r²SCAN predicts that a-SiO2/a-HfO2 (oxide layer: 50% La + 50% Sr) (remark: a learned potential made the glass) has a ΔV_th of -0.976 V, an added stack thickness Δt of 2.75 Å and a relative energy per cation (crystalline oxide = 0) of -0.782 eV.